[MGGAC] Al3Ga2 [R-3m], (10-11) surface plane, 7.5 Å thick film: workfunction = 4.39 eV
[r²SCAN] AlB2-type YB2 [P6/mmm], P substituting for B, 1 in 16: density of electronic states g(E) within roughly 0.4 eV on either side of the Fermi level = 0.275 states/eV per atom
[rMS-RPBEl] Fe4InTa [F-43m], neutral interstitial N, 24-atom supercell, referenced to the pure elements (remark: doubtful: it includes the strain energy of another functional's geometry): defect formation enthalpy ΔH_f = 1.71 eV
[r²SCAN] SSe2TeZn4 [Pm]: optical transition energy (median) = 5.802 eV
[MS-B86bl] Ta2Cu3 [I4/mmm], Ni substituting for Cu (next to 8 Cu and 4 Ta), 1 in 15: density of electronic states g(E) within roughly 0.4 eV on either side of the Fermi level = 0.774 states/eV per atom
[DFT-LDA] CoNi3Pd [R3m], (11-20) surface plane, 6.3 Å thick film: density of electronic states g(E) within roughly 0.2 eV on either side of the Fermi level = 1.552 states/eV per atom, degree of spin polarisation around E_F = -74.05 %, maximum local spin moment = 1.898 μ_B
[GGA-PBEsol] HfTiMoCo [F-43m], (110) surface, 8.8 Å film: density of electronic states g(E) within roughly 0.2 eV on either side of the Fermi level = 1.188 states/eV per atom
[SOGGA] CrMn3Te8 [R-3m], sheet, 2 layers: workfunction = 4.82 eV